When neutral V_As (site 2 of 6) in In8PAs6Sb in Cm (32 atoms per supercell, pure elements as reference) is calculated with BEEF-vdW (remark: doubtful: it includes the strain energy of another functional's geometry), the formation energy E_f is 1.76 eV.

We ran DFT-HSE06 on neutral V_As in CaMn2NAs in Cmcm (30 atoms per supercell, pure elements as reference) (remark: doubtful: it includes the strain energy of another functional's geometry) and found that its formation energy E_f is 3.05 eV.